First-principles data

With DFT (r2SCAN), we obtain for the (100) surface of MgSO4 (space group I-4) (10.4 Å film) a surface formation energy of 0.48 J m⁻².
Calculations on the (010) surface plane of Bi$_3$TeSe$_3$ (space group P2$_1$/m, No. 11) (thickness t = 8.1 Å) with DFT (r2SCAN) yield a surface formation energy of 0.19 J m⁻².
Calculations on the (101) surface plane of Nb$_4$MoGe$_3$ (space group I4/mcm, No. 140) (thickness t = 4.5 Å) with SevenNet-0 (machine-learned potential) yield a surface formation energy of 1.67 J m⁻².
Calculations on the (001) surface plane of BaNi$_3$Ga$_2$ (space group P-1, No. 2) (thickness t = 13.9 Å) with vdW-DF (remark: doubtful: it includes the strain energy of another functional's geometry) yield a surface formation energy of 0.76 J m⁻².
Calculations on the (10-10) surface plane of Ti$_3$Nb$_3$Ge$_2$Si (space group P-62m, No. 189) (thickness t = 11.8 Å) with MS-B86bl (remark: doubtful: it includes the strain energy of another functional's geometry) yield a surface formation energy of 2.29 J m⁻².
Calculations on the (100) surface of Zr2AuGe2 (space group P4/mbm) (13.6 Å film) with MS1 (remark: doubtful: it includes the strain energy of another functional's geometry) yield a surface formation energy of 1.63 J m⁻².
Calculations on the (010) surface of ZnInGeAs3 (space group Cm) (6.1 Å film) with hybrid DFT (HSE06) (remark: doubtful: it includes the strain energy of another functional's geometry) yield a surface formation energy of 0.61 J m⁻².
Calculations on the (100) surface plane of AgBiSTe (space group P4/nmm, No. 129) (thickness t = 4.7 Å) with r2SCAN+SOC (remark: doubtful: it includes the strain energy of another functional's geometry) yield a surface formation energy of 0.13 J m⁻².
With hybrid DFT (HSE06), we obtain for the (11-20) surface plane of BaPdAs (space group P-6m2, No. 187) (thickness t = 10.8 Å) (remark: doubtful: it includes the strain energy of another functional's geometry) a surface formation energy of 0.83 J m⁻².
With DFT (PBEsol), we obtain for the (110) surface plane of MgGa$_2$ (space group I4/mmm, No. 139) (thickness t = 4.3 Å) a surface formation energy of 0.68 J m⁻².
With r2SCAN+D3(BJ), we obtain for the (100) surface plane of BaSrRhO$_3$ (space group C2/m, No. 12) (thickness t = 19.6 Å) a surface formation energy of 0.81 J m⁻².
Calculations on the (0001) surface plane of Fe$_3$Pt (space group P6$_3$/mmc, No. 194) (thickness t = 10.6 Å) with PET-OMat-S (machine-learned potential) yield a surface formation energy of 1.92 J m⁻².
Calculations on the (110) surface plane of TiIrPdCu (space group F-43m, No. 216) (thickness t = 10.7 Å) with DFT (PBEsol) yield a surface formation energy of 2.16 J m⁻².
With hybrid DFT (HSE06), we obtain for the (110) surface of Mg4GaSn5 (space group P4/mmm) (7.1 Å film) (remark: doubtful: it includes the strain energy of another functional's geometry) a surface formation energy of 0.51 J m⁻².
Calculations on the (100) surface plane of Fe$_3$Al$_2$ (space group Fdd2, No. 43) (thickness t = 4.3 Å) with MEAM (force field) (remark: doubtful: the cell's symmetry or starting geometry may have kept it from a lower structure) yield a surface formation energy of 1.58 J m⁻².
With hybrid DFT (HSE06), we obtain for the (110) surface plane of TlPS$_3$ (space group Immm, No. 71) (thickness t = 10.2 Å) a surface formation energy of 0.03 J m⁻².